Calculated properties

1. Sc4InAl (P-6m2), +1.5% shear strain between [0001] and [1-100]: DFT-PBEsol (remark: without LO-TO splitting) ω_max(Γ) 285 1/cm
2. Nb2V3Zn (Amm2): PET-OMAD-S (machine-learned potential) bulk modulus B_0 155 GPa